{"compound": "AgAuAlGaSe4", "space_group": "I-4", "method": "PET-OMAD-S (machine-learned potential)", "highest Γ-point phonon frequency of the simulation cell [cm-1]": 334.7}
{"compound": "BeZnGe2As4", "space_group": "I-4", "method": "HSE06 hybrid DFT", "highest Γ-point phonon frequency of the simulation cell [cm-1]": 516.2, "enthalpy of mixing ΔH_mix from the I-42d end members ZnGeAs2 and BeGeAs2 [meV per atom]": 11.77}
{"compound": "AlGa2B2P5", "space_group": "Imm2", "method": "HSE06 hybrid DFT", "highest Γ-point phonon frequency of the simulation cell [cm-1]": 713.4, "enthalpy of mixing ΔH_mix from the Imm2 end members Al3B2P5 and Ga3B2P5 [meV per atom]": -2.746}
{"compound": "Hg2MnZnS2Se2", "space_group": "P1", "system": "under biaxial strain of +3% in the (001) plane", "method": "r2SCAN meta-GGA", "highest Γ-point phonon frequency of the simulation cell [cm-1]": 269.8, "maximum atom-resolved spin moment [μB]": 4.399, "ΔE vs. the undeformed cell [meV per atom]": 12.25, "direction-averaged in-plane stress σ_ip (positive for tension) [GPa]": 2.586}
{"compound": "wurtzite BP", "method": "DFT (PBEsol)", "highest Γ-point phonon frequency of the simulation cell [cm-1]": 808.0}
{"compound": "PbTiO3", "space_group": "Pnma", "system": "with the lattice vectors of CaTiO3", "method": "HSE06 hybrid DFT", "highest Γ-point phonon frequency of the simulation cell [cm-1]": 930.8}
{"compound": "LuScTi4Co6", "space_group": "I4/mmm", "method": "r2SCAN meta-GGA", "remark": "doubtful: the cells may be in different spin or electronic states, so their differences needn't come from the stated change", "highest Γ-point phonon frequency of the simulation cell [cm-1]": 320.5}
{"compound": "CaOBr", "space_group": "C2/m", "method": "MACE-MPA-0+D3(BJ) (machine-learned potential)", "highest Γ-point phonon frequency of the simulation cell [cm-1]": 967.2}
{"compound": "PdGaSn", "space_group": "F-43m", "method": "PET-OMat-S (machine-learned potential)", "highest Γ-point phonon frequency of the simulation cell [cm-1]": 168.4}
{"compound": "Y2S3", "space_group": "P-3m1", "method": "HSE06+D3(BJ)", "highest Γ-point phonon frequency of the simulation cell [cm-1]": 322.4}
{"compound": "YGaBAs3", "space_group": "C2221", "method": "r2SCAN meta-GGA", "highest Γ-point phonon frequency of the simulation cell [cm-1]": 554.9}
{"compound": "ordered Mg0.5Cd0.5Se0.5S0.5", "space_group": "I41md", "method": "vdW-DF2", "highest Γ-point phonon frequency of the simulation cell [cm-1]": 235.8, "enthalpy of mixing ΔH_mix from the I41/amd end members MgCdS2 and MgCdSe2 [meV per atom]": 10.30}